First-principles data

1. amorphous zirconium lanthanum oxynitride (La/(Zr+La) = 0.15, N/(N+O) = 0.2): r2SCAN+rVV10 (remark: a learned potential made the glass) electronic dielectric constant 5.25, static dielectric constant 28.2
2. amorphous C38Si32H30 at 2.002 g/cm³: r2SCAN+rVV10 (remark: a learned potential made the glass; this method failed its lab check; its conductivities tend to be low) Allen-Feldman thermal conductivity at 300 K 0.723 W/(m K), thermal diffusivity at 300 K 0.416 mm²/s